formula; symmetry; system; theory; remark; density of states at the Fermi level [states/(eV atom)]
CuAl2; I4/mcm; tungsten atoms randomly occupying aluminum lattice sites, Al-site fraction 18%, overall site fraction 11.9/100; r²SCAN on PBEsol geometries; a cell changed shape, which a film might not allow; 0.37
Al3Sc; Pm-3m; freestanding [110]-oriented nanowire, 2.03 nm in diameter,, 110 atoms/cell, cell formula Al82Sc28; RPBE on rescaled r²SCAN geometries; a slightly lower magnetic state may exist; 0.581
Al3Ir; P63/mmc; freestanding [10-10]-oriented nanowire, 0.79 nm in diameter,, 24 atoms/cell, cell formula Al18Ir6; RPBE on rescaled r²SCAN geometries; -; 0.477
PdSi; Pnma; free-standing 0.52 nm thick (010) film, 3 atomic layers; PBEsol + non-self-consistent spin-orbit coupling on rescaled r²SCAN geometries; -; 0.342
Ru; P63/mmc; magnesium atoms randomly occupying ruthenium lattice sites, 12.0 for every 100 atomic sites of the perfect crystal; LDA on PBEsol geometries; -; 0.87